First-principles data

Formula & Case & Theory & Remark & Result \\
\hline
Nb_2 on β-Si3N4(10-10) (4.5 NH2 nm⁻² and 4.5 NH nm⁻²) & lowest total energy among the structures sampled, no cluster-surface reaction & rev-vdW-DF2 & the same calculation in r2SCAN+rVV10 missed its lab check; may include a change of the surface itself; rests on an intact structure that is metastable against reacting with the surface; the program warned about an electronic state & cluster binding energy per atom with respect to atoms in vacuum (> 0 if bound) 3.64 eV \\
Co_5 cluster on the clean α-MoO3(010) surface & lowest total energy among the structures sampled, no cluster-surface reaction & r2SCAN+rVV10 & this method missed its lab check; an atom lies within the surface; the flat form isn't level & cluster binding energy per atom with respect to atoms in vacuum (> 0 if bound) 3.89 eV; energy required to break up into separate 3- and 2-atom clusters on the surface -0.15 eV \\
2-atom Pt cluster on θ-TaN(0001) terminated by one monolayer of NH in the next N positions & lowest total energy among the structures sampled, no cluster-surface reaction & GGA-PBEsol & the same calculation in r2SCAN+rVV10 missed its lab check; rests on an intact structure that is metastable against reacting with the surface; the program warned about an electronic state; an idealized termination & cluster binding energy per atom with respect to atoms in vacuum (> 0 if bound) 3.24 eV \\
a 6-atom In cluster on α-cristobalite SiO2(101) with 2.4 OSiMe3 and 2.4 OH per nm² & lowest form found, unreacted with the surface & GGA-PBEsol & the same calculation in r2SCAN+rVV10 missed its lab check; may include a change of the surface itself & cluster binding energy per atom with respect to atoms in vacuum (> 0 if bound) 1.75 eV; energy required to break up into separate 3- and 3-atom clusters on the surface 3.43 eV \\
6-atom Sn nucleus on a substrate-free MoS2 monolayer with one S vacancy for every 16 top S sites & lowest total energy among the structures sampled, no cluster-surface reaction & rev-vdW-DF2 & the same calculation in r2SCAN+rVV10 missed its lab check; the program warned about an electronic state & cluster binding energy per atom with respect to atoms in vacuum (> 0 if bound) 2.99 eV \\
2-atom Nb cluster on the bare GaAs(110) surface & lowest total energy among the structures sampled, no cluster-surface reaction & GGA-PBEsol & the same calculation in r2SCAN+rVV10 missed its lab check; rests on an intact structure that is metastable against reacting with the surface; the program warned about an electronic state & cluster binding energy per atom with respect to atoms in vacuum (> 0 if bound) 5.82 eV \\